- YFe5CoNi3Si4 [Ima2]: r2SCAN volume 12.7 Å³ per atom